clean Ru(0001) surface, reaction [C6H6N]* + Hf(MeCp)2Me2 → Me* + [C6H6N]Hf(MeCp)2Me* (Hf(MeCp)2Me2 = dimethylbis(methylcyclopentadienyl)hafnium) at a full inhibitor layer of aniline (bound by aniline → C6H6N* + ½ H2; 1.9 per nm²), less one molecule per cell,, 1.57 nm² supercell, gas pressure 10 Pa / transition-state theory on optB88-vdW//r2SCAN+rVV10 (remark: not checked against measurements; from a constrained structure, not a true saddle; the product can fall back, so it assumes a further step that takes 1 s; the true top may be higher; with estimated vibrations) / log10 of the net rate per site in s⁻¹, ignoring competing reactions (150 °C) 2.2 / log10 of the net rate per site in s⁻¹, ignoring competing reactions (250 °C) 1.8 / log10 of the net rate per site in s⁻¹, ignoring competing reactions (350 °C) -0.4
rutile SnO2(110) terminated by 4.7 terminal and 4.7 bridging OH groups per nm², MoCl5 adsorbed on a full inhibitor layer of (dimethylamino)trimethylsilane (bound by SiMe3(NMe2) + H* → SiC3H9* + C2H7N; 2.3 per nm²), less one molecule per cell,, 1.29 nm² supercell / transition-state theory on optB88-vdW//r2SCAN+rVV10 (remark: not checked against measurements; sensitive to the slab's thickness; with estimated vibrations) / Arrhenius activation energy of molecular desorption (400 °C) 1.45 eV / log10 of the rate constant of molecular desorption in s⁻¹ (250 °C) 3.6 / log10 of the rate constant of molecular desorption in s⁻¹ (400 °C) 6.8 / log10 of the rate constant of molecular desorption in s⁻¹ (550 °C) 8.7
clean Mo(110) surface, reaction MoF6 → MoF4* + F* + F* at a full inhibitor layer of trimethoxy(propyl)silane (bound by Si(nPr)(OMe)3 → SiC5H13O2* + CH2O* + ½ H2; 2.0 per nm²), 1.54 nm² supercell / optB88-vdW//r2SCAN+rVV10 (remark: not checked against measurements; the inhibitors move aside, over an unknown barrier; the top may be a constrained point on the way into the layer) / transition-state energy (relative to the separated reactants) -1.73 eV
(0001) surface of wurtzite CoO bearing 5.7 bridging OH groups per square nanometre, representing cobalt native oxide, reaction O-H* + HfCl4 → O-HfCl3* + HCl at a full inhibitor layer of butanethiol (bound by BuSH + OH* → C4H9S* + H2O; 5.7 per nm²), less one molecule per cell,, 1.40 nm² supercell, gas pressure 10 Pa / transition-state theory on HSE06-D3(BJ)//r2SCAN+rVV10 (remark: not checked against measurements; from a constrained structure, not a true saddle; the top may be a constrained point on the way into the layer; with estimated vibrations) / log10 of the rate constant of the reaction from the adsorbed state in s⁻¹ (250 °C) 0.6
pristine TiN(100), reaction Ru(tmm)(CO)3 → Ru(tmm)(CO)2* + CO* (Ru(tmm)(CO)3 = tricarbonyl(trimethylenemethane)ruthenium) at a full inhibitor layer of phenol (bound by phenol → C6H5O* + ½ H2; 5.6 per nm²), less one molecule per cell,, 1.78 nm² supercell / r2SCAN+rVV10 (remark: not checked against measurements; from a constrained structure, not a true saddle) / transition-state energy (relative to the separated reactants) 3.55 eV / activation barrier (from the adsorbed state) 4.32 eV / shift of the transition-state energy by the inhibitor (inhibited less uninhibited surface, each at its best site) 4.32 eV
a-Al2O3 slab with 7.2 surface OH per nm², reaction O-[C3H9Si]* + WF6 → O-WF5* + [C3H9Si]F at a full inhibitor layer of (dimethylamino)trimethylsilane (bound by SiMe3(NMe2) + H* → SiC3H9* + C2H7N; 2.7 per nm²), 1.11 nm² supercell, gas pressure 10 Pa / transition-state theory on rev-vdW-DF2//r2SCAN+rVV10 (remark: not checked against measurements; one patch of a glass that a learned potential made; the slab has a lower form; with estimated vibrations) / Arrhenius activation energy of the reaction from the adsorbed state (400 °C) 1.04 eV / log10 of the rate constant of the reaction from the adsorbed state in s⁻¹ (400 °C) 2.7 / log10 of the reverse rate constant in s⁻¹ (400 °C) -4.9 / log10 of the reaction probability per collision (400 °C) -12.3
bare W(110), reaction HfCl4 → HfCl3* + Cl* at a full inhibitor layer of (tert-butyl)(dimethylamino)dimethylsilane (bound by SiMe2(tBu)(NMe2) → SiC8H20N* + ½ H2; 2.0 per nm²), less one molecule per cell,, 1.48 nm² cell / optB88-vdW//r2SCAN+rVV10 (remark: not checked against measurements) / transition-state energy (relative to the separated reactants) -2.55 eV / activation barrier (from the adsorbed state) 0.54 eV / shift of the transition-state energy by the inhibitor (inhibited less uninhibited surface, each at its best site) -0.10 eV / reaction energy (from the separated reactants to the adsorbed products) -2.60 eV
a-HfO2 (6.7 OH nm⁻²) bearing Mo(cht)(CO)2* from Mo(cht)(CO)3 → Mo(cht)(CO)2* + CO, reaction Mo(cht)(CO)2* + H2 → Mo(cht)(CO)2(H2) (which leaves the surface), 1.19 nm² supercell, gas pressure 10 Pa / transition-state theory on optB88-vdW//r2SCAN+rVV10 (remark: not checked against measurements; one patch of a glass that a learned potential made; the precursor's own reaction is doubtful; the reference surface relaxed to a lower form; the surface rearranged as it relaxed) / Arrhenius activation energy of desorption of the gaseous product (250 °C) 1.01 eV / log10 of the rate constant of desorption of the gaseous product in s⁻¹ (250 °C) 8.0
H-terminated Si0.5Ge0.5(100)-(2×1) (one H per dimer atom), reaction Ge-H* + MoO2Cl2 → Ge-(MoO2Cl2·H)*, 1.22 nm² supercell / rev-vdW-DF2//r2SCAN+rVV10 (remark: r2SCAN+rVV10 missed its lab check on barriers; one random arrangement of the alloy) / activation barrier (from the adsorbed state) 0.86 eV / transition-state energy (relative to the separated reactants) 0.48 eV
clean Cu(111) surface, reaction C4H9S* → C4H8S + H* at a full inhibitor layer of diethyl sulfide (bound by Et2S → C4H9S* + ½ H2; 2.7 per nm²), 1.48 nm² supercell / transition-state theory on r2SCAN+rVV10 (remark: this method missed its lab check on layers' densities and losses) / log10 of the rate constant of desorption of the gaseous product in s⁻¹ (250 °C) 9.1
a-InGaZnO4 slab with 6.9 surface OH per nm², reaction O-H* + Hf(MeCp)2Me(OMe) → O-Hf(MeCp)2(OMe)* + CH4 (Hf(MeCp)2Me(OMe) = methoxo(methyl)bis(methylcyclopentadienyl)hafnium), 1.16 nm² supercell / r2SCAN+rVV10 (remark: this method missed its lab check on barriers; one patch of a glass that a learned potential made; the slab has a lower form) / activation barrier (from the adsorbed state) 0.61 eV / transition-state energy (relative to the separated reactants) -1.04 eV
a-Si3N4 surface bearing 4.3 NH2 groups and 4.3 NH groups per nm², H2 adsorbed on a full inhibitor layer of butyltrihydroxysilane (bound by Si(nBu)(OH)3 + NH2* → SiC4H11O3* + NH3; 3.4 per nm²), 1.16 nm² supercell, gas pressure 10 Pa / transition-state theory on ωB97M-V//r2SCAN+rVV10 (remark: r2SCAN+rVV10 missed its lab check on layers' densities and losses; one patch of a glass that a learned potential made; the slab has a lower form) / log10 of the equilibrium fractional coverage by the intact molecule, ignoring reactions (250 °C) -8.5
a-Si2N2O with mixed termination (1.7 NH2 + 3.4 OH + 3.4 NH per nm²), reaction O-H* + RuCp2 → O-Ru(C5H5)* + CpH (RuCp2 = bis(cyclopentadienyl)ruthenium), 1.18 nm² supercell, gas pressure 10 Pa / transition-state theory on r2SCAN+rVV10 (remark: not checked against measurements; its edge-sharing tetrahedra may be unusually reactive; one patch of a glass that a learned potential made; the slab has a lower form) / Arrhenius activation energy of desorption of the gaseous product (250 °C) 1.62 eV / log10 of the prefactor of desorption of the gaseous product in s⁻¹ (250 °C) 18.9 / log10 of the rate constant of desorption of the gaseous product in s⁻¹ (250 °C) 3.3
a-SiO2 slab with 4.1 surface OH per nm², reaction O-H* + Ru(EtCp)2 → O-Ru(EtCp)* + EtCpH (Ru(EtCp)2 = bis(ethylcyclopentadienyl)ruthenium) at a full inhibitor layer of 1,3-diisopropylimidazol-2-ylidene (bound by IiPr + H* → C9H17N2*; 0.7 per nm²), 1.45 nm² supercell, gas pressure 10 Pa / transition-state theory on rev-vdW-DF2//r2SCAN+rVV10 (remark: not checked against measurements; one patch of a glass that a learned potential made; the product can fall back, so it assumes a further step that takes 1 s; the slab has a lower form; with estimated vibrations) / log10 of the net rate per site in s⁻¹, ignoring competing reactions (250 °C) -14.2 / log10 of the net rate per site in s⁻¹, ignoring competing reactions (350 °C) -11.2
wurtzite-phase ZnO(0001) hydroxylated to a coverage of 5.6 bridge-bonded OH per nm², reaction Ru(dmbd)(CO)3 → Ru(dmbd)(CO)2* + CO (Ru(dmbd)(CO)3 = tricarbonyl(2,3-dimethylbutadiene)ruthenium), 1.08 nm² supercell, gas pressure 10 Pa / transition-state theory on HSE06-D3(BJ)//r2SCAN+rVV10 (remark: r2SCAN+rVV10 missed its lab check on sticking probabilities; a lower, reacted state exists; the polar slab has an unscreened field) / log10 of the net rate per site in s⁻¹, ignoring competing reactions (150 °C) -10.6 / log10 of the net rate per site in s⁻¹, ignoring competing reactions (250 °C) -8.9 / log10 of the net rate per site in s⁻¹, ignoring competing reactions (350 °C) -7.8 / log10 of the net rate per site in s⁻¹, ignoring competing reactions (450 °C) -6.9
pristine NiAl(110), reaction [C4H9S]* + MoO2Cl2 → Cl* + [C4H9S]MoO2Cl at a full inhibitor layer of butanethiol (bound by BuSH → C4H9S* + ½ H2; 6.5 per nm²), 0.92 nm² supercell, gas pressure 10 Pa / transition-state theory on optB88-vdW//r2SCAN+rVV10 (remark: not checked against measurements; a lower path may exist; an inhibitor lifts off the surface, over an unknown barrier; from a constrained structure, not a true saddle; includes a rearrangement of the surface; the top may be a constrained point on the way into the layer; with estimated vibrations) / log10 of the net rate per site in s⁻¹, ignoring competing reactions (250 °C) -10.3 / log10 of the net rate per site in s⁻¹, ignoring competing reactions (400 °C) -8.3 / log10 of the net rate per site in s⁻¹, ignoring competing reactions (550 °C) -7.0
amorphous MoO3 with 4.1 OH/nm² (model of the native oxide on Mo), reaction O-[C4H12NSi]* + Ru(EtCp)2 → O-Ru(EtCp)* + [C4H12NSi]EtCp (Ru(EtCp)2 = bis(ethylcyclopentadienyl)ruthenium) at a full inhibitor layer of bis(dimethylamino)dimethylsilane (bound by SiMe2(NMe2)2 + H* → SiC4H12N* + C2H7N; 2.0 per nm²), 1.46 nm² supercell, gas pressure 10 Pa / transition-state theory on rev-vdW-DF2//r2SCAN+rVV10 (remark: not checked against measurements; a structure isn't fully relaxed; from a constrained structure, not a true saddle; one patch of a glass that a learned potential made; with estimated vibrations) / log10 of the net rate per site in s⁻¹, ignoring competing reactions (150 °C) -30.6 / log10 of the net rate per site in s⁻¹, ignoring competing reactions (250 °C) -24.9 / log10 of the net rate per site in s⁻¹, ignoring competing reactions (350 °C) -21.0
hydroxylated monoclinic ZrO2(-111), with 4.5 bridging OH per nm², reaction [C2H5O]* + MoCl5 → Cl* + [C2H5O]MoCl4 at a full inhibitor layer of ethanol (bound by EtOH + OH* → C2H5O* + H2O; 4.5 per nm²), 1.33 nm² cell, gas at 10 Pa / transition-state theory on optB88-vdW//r2SCAN+rVV10 (remark: not checked against measurements; in the adsorbed product the ligand only bridges to the surface; with estimated vibrations) / Arrhenius activation energy of desorption of the gaseous product (400 °C) 1.43 eV / log10 of the rate constant of desorption of the gaseous product in s⁻¹ (400 °C) 8.6
bare cubic TaN(100), distorted, bis(acetylacetonato)dioxomolybdenum adsorbed, 1.54 nm² cell / transition-state theory on r2SCAN+rVV10 (remark: not checked against measurements; a structure isn't fully relaxed; crowded by its periodic images; the adsorbed molecule has a nearly broken bond; the ideal slab's distortion is peculiar to this cell) / Arrhenius activation energy of molecular desorption (250 °C) 8.19 eV / log10 of the prefactor of molecular desorption in s⁻¹ (250 °C) 23.7 / log10 of the rate constant of molecular desorption in s⁻¹ (150 °C) -73.9 / log10 of the rate constant of molecular desorption in s⁻¹ (250 °C) -55.2 / log10 of the rate constant of molecular desorption in s⁻¹ (350 °C) -42.6 / log10 of the rate constant of molecular desorption in s⁻¹ (450 °C) -33.4
bare Pt(111), (ethylcyclopentadienyl)(pyrrolyl)ruthenium adsorbed, 1.07 nm² cell, gas at 10 Pa / transition-state theory on r2SCAN+rVV10 (remark: a lower, reacted state exists; its electronic state is in doubt) / log10 of the equilibrium fractional coverage by the intact molecule, ignoring reactions (250 °C) 0.0
clean Rh(111) surface, reaction C5H14NSi* → CH2* + C4H12NSi* at a full inhibitor layer of (dimethylamino)trimethylsilane (bound by SiMe3(NMe2) → SiC5H14N* + ½ H2; 2.0 per nm²), 0.99 nm² supercell / RPBE//r2SCAN+rVV10 (remark: r2SCAN+rVV10 missed its lab check on layers' densities and losses; its electronic state is in doubt; r2SCAN+rVV10's magnetism here may be an artefact; the products may lie far above their lowest places) / reaction energy (to the adsorbed products) -0.12 eV
disordered RuO2 layer on Ru(0001), with 3.8 OH per nm² (a model of ruthenium's native oxide), H2 adsorbed on a full inhibitor layer of acetic acid (bound by AcOH + OH* → C2H3O2* + H2O; 3.8 per nm²), 1.57 nm² cell, gas at 10 Pa / transition-state theory on r2SCAN+rVV10 (remark: this method missed its lab check on layers' densities and losses; one patch of a glass that a learned potential made) / log10 of the equilibrium fractional coverage by the intact molecule, ignoring reactions (250 °C) -9.1
GaN(0001) with three OH and one H2O per four surface Ga atoms, inhibitor layer of butanethiol (bound by BuSH + OH* → C4H9S* + H2O), 1.05 nm² supercell / ωB97M-V//r2SCAN+rVV10 (remark: r2SCAN+rVV10 missed its lab check on layers' densities and losses; the slab has a lower form; this layer may not form) / reaction energy per added molecule (from 0 to 1 per nm²) -0.27 eV